{"compound": "InMnLiCl₄", "space_group": "P2₁/m, monoclinic", "method": "r2SCAN+U+rVV10 shifted to the HSE06 gap", "onset of direct absorption at 1 per μm [eV]": 4.51, "calculated onset above band gap [eV]": 0.11, "onset of direct absorption at 10 per μm [eV]": 4.61, "direct absorption at 589 nm [per μm]": 0.00, "efficiency of an ideal solar cell 0.5 μm thick by direct absorption [%]": 0.0}
{"compound": "MgCrSi2O6", "space_group": "P21/c", "method": "r2SCAN+U", "electron effective mass [electron masses]": 12.00}
{"compound": "C₃₈H₃₀S₂", "space_group": "P1̄, triclinic", "method": "r2SCAN+rVV10 shifted to the HSE06 gap", "refractive index at 589 nm (at 40° from a)": 0.08, "refractive index at 589 nm (at 46° from b)": 1.75, "refractive index at 589 nm (at 44° from b)": 2.18}
{"compound": "In₂YBa₃O₆", "space_group": "P3̄m1, trigonal", "method": "r²SCAN", "formation energy [eV per atom]": -2.56}
{"compound": "Be₂HgTl₂F₈", "space_group": "R3̄m, rhombohedral", "method": "r2SCAN+rVV10 shifted to the HSE06 gap", "onset of direct absorption at 1 per μm [eV]": 3.94, "calculated onset above band gap [eV]": 0.07, "onset of direct absorption at 10 per μm [eV]": 5.06, "direct absorption at 589 nm [per μm]": 0.00, "efficiency of an ideal solar cell 0.5 μm thick by direct absorption [%]": 0.1}
{"compound": "SnRh₃B", "space_group": "P4/mbm, tetragonal", "method": "r²SCAN", "formation energy [eV per atom]": -0.45}
{"compound": "PuRb₄O₅", "space_group": "I4/m, tetragonal", "method": "r2SCAN+U", "electrons per atom (filled shells, O 2p)": 4.8, "band centre from the valence band top (filled shells, O 2p) [eV]": -2.18}
{"compound": "C₄H₆ClN₃O₄", "space_group": "P2₁/c, monoclinic", "method": "r2SCAN + SOC", "r2SCAN gap with the coupling [eV]": 3.24}
{"compound": "Am₃CmV₄O₁₆", "space_group": "C222, orthorhombic", "method": "r2SCAN shifted to the HSE06 gap", "onset of direct absorption at 1 per μm [eV]": 3.13, "calculated onset above band gap [eV]": 0.04, "onset of direct absorption at 10 per μm [eV]": 4.58, "direct absorption at 589 nm [per μm]": 0.00, "efficiency of an ideal solar cell 0.5 μm thick by direct absorption [%]": 2.1}
{"compound": "USrCsCl₆", "space_group": "P3̄1c, trigonal", "method": "r2SCAN+U", "electron density of states mass [m_e]": 11, "effective density of conduction states at 300 K [per cm³]": 9.3e+20, "distance to the next conduction band of its spin [eV]": 0.00, "distance to the conduction bottom of the other spin [eV]": 0.31, "hole density of states mass [m_e]": 34, "effective density of valence states at 300 K [per cm³]": 5e+21}
{"compound": "Li₆NI₂Br", "space_group": "I4/m, tetragonal", "method": "r²SCAN", "calculated least direct gap with spin-orbit coupling [eV]": 3.14}
{"compound": "RhAl₂Br₈", "space_group": "C2/m, monoclinic", "method": "r2SCAN+rVV10", "formation energy [eV per atom]": -0.99}